Computed values

Formula  Case  Theory  Remark  Thermochemical threshold energy at 0 K [eV]
the gas-phase ion-pair formation e⁻ + CrO2HEt → Cr(O)HEt⁺ (rearranged) + O⁻ + e⁻  -  ωB97M-V//ωB97X-D3(BJ)  not checked against measurements; unsure, as CCSD(T) disagrees; the double hybrid and the other functionals disagree  9.52
gas-phase dissociative ionization e⁻ + SiMe2(tBu) → SiMe2⁺ + tBu + 2 e⁻  -  ωB97M-V//ωB97X-D3(BJ)  not checked against measurements  9.89
the gas-phase dissociative electron attachment e⁻ + SbEt2 → SbEt⁻ + C2H5  -  ωB97M-V//ωB97X-D3(BJ)  not checked against measurements  1.07
gas-phase dissociative ionization e⁻ + MgHEt → MgEt + H⁺ + 2 e⁻  -  r2SCAN-D4//ωB97X-D3(BJ)  not checked against measurements  16.39
the gas-phase dissociative ionization e⁻ + MoO(acac) → MoO⁺ + acac + 2 e⁻  acac: acetylacetonato  B2GP-PLYP-D3(BJ)//ωB97X-D3(BJ)  not checked against measurements; a ground state's spin is unsure  12.73
gas-phase ion-pair formation e⁻ + SeH(SMe) → Se(SMe)⁺ + H⁻ + e⁻  -  B2GP-PLYP-D3(BJ)//ωB97X-D3(BJ)  not checked against measurements  10.60
the gas-phase dissociative electron attachment e⁻ + OsOCl3 → OsOCl2⁻ + Cl  -  r2SCAN-D4//ωB97X-D3(BJ)  not checked against measurements  0.58
gas-phase dissociative electron attachment e⁻ + YCp → Y + Cp⁻  -  PBE0-D3(BJ)//ωB97X-D3(BJ)  not checked against measurements; a ground state's spin is unsure; an atom's spin-orbit lowering may be too small  2.23